DFT results

Crystal & Symmetry & Functional & Remark & Formation enthalpy [eV per atom] & experimental value \\
\hline
Ga2Sb2NP3 & P3m1 & PET-OMat-S (machine-learned potential) & - & 0.10 & - \\
monoclinic Y2Cr2C3 & No. 12 & PBEsol & - & -0.39 & - \\
rhombohedral In5Ga2As2Sb5 & No. 160 & PET-OMat-S (machine-learned potential) & - & -0.14 & - \\
monoclinic Pb2Cd2ZnSe5 & No. 8 & PBEsol & - & -0.45 & - \\
tetragonal MgMoO4 & No. 88 & r2SCAN & - & -2.47 & MgMoO4 (C2/m): formation enthalpy = -329.9 kcal/mol, or -2.384 eV/atom (298 K) \\
tetragonal Sc4BSb2 & No. 139 & PET-OMAD-S (machine-learned potential) & - & -0.81 & - \\
tetragonal Ca3Ga & No. 123 & PET-OMat-S (machine-learned potential) & - & -0.24 & - \\
monoclinic Al6N3As2Sb & No. 8 & SOGGA & doubtful: it includes the strain energy of another functional's geometry & -0.50 & - \\
tetragonal Ti2TaNb5 & No. 131 & PET-MAD-S 1.6 (machine-learned potential) & - & 0.03 & - \\
tetragonal MgCuSn2Sb4 & No. 82 & AM05 & doubtful: it includes the strain energy of another functional's geometry & 0.02 & - \\
MgBe7S5Se3 & P3m1 & HSE06 & doubtful: it includes the strain energy of another functional's geometry & -1.08 & - \\
tetragonal Cu2BiAlSe4 & No. 121 & HSE06 & - & -0.52 & - \\
tetragonal V3Ag2 & No. 139 & PET-OMat-S (machine-learned potential) & - & 0.15 & - \\
Zn3Se2Te & I-4m2 & HSE06 & - & -0.76 & - \\
orthorhombic AuAgSn4 & No. 74 & PET-OMat-S (machine-learned potential) & doubtful: it relaxed to a cell whose proportions differ from the given one's by over 8% & -0.05 & - \\
V2Fe & P-3m1 & r2SCAN-L & doubtful: it includes the strain energy of another functional's geometry & -0.12 & - \\
Hf2Ir2Co2InGa & P-4m2 & PET-OMat-S (machine-learned potential) & - & -0.51 & - \\
orthorhombic ScGaGe & No. 63 & WC & doubtful: it includes the strain energy of another functional's geometry & -0.60 & - \\
monoclinic Si2HCl5 & No. 14 & r2SCAN+D3(BJ) & - & -1.14 & - \\
tetragonal CaScSb2 & No. 139 & optB88-vdW & doubtful: it includes the strain energy of another functional's geometry & -0.76 & - \\
tetragonal Sn2HfPbO6 & No. 99 & PBEsol & - & -2.04 & - \\
hexagonal HfZrAl & No. 194 & TPSS & - & -0.32 & - \\
Hf3RuC2N2 & R-3m & r2SCAN & - & -1.16 & - \\
orthorhombic PbHgTe2 & No. 38 & vdW-DF2 & doubtful: it includes the strain energy of another functional's geometry & -0.01 & - \\
orthorhombic Tl2BiSbO8 & No. 71 & MACE-MPA-0 (machine-learned potential) & - & -1.06 & - \\
trigonal MgAg2C2O6 & No. 147 & SCAN & doubtful: it includes the strain energy of another functional's geometry & -1.45 & - \\
monoclinic WSbS5 & No. 15 & MS-PBEl & doubtful: it includes the strain energy of another functional's geometry & 0.01 & - \\
orthorhombic PbZn2O3 & No. 71 & HSE06 & - & -1.19 & - \\
cubic PuGa3 & No. 221 & LDA & - & -0.48 & - \\
orthorhombic W4IrPt3 & No. 42 & SCAN & doubtful: it includes the strain energy of another functional's geometry & -0.37 & - \\
tetragonal Cs2AgBr7 & No. 139 & HSE06 & - & -0.93 & - \\
monoclinic Fe3CoNi2 & No. 12 & PBEsol & - & -0.01 & - \\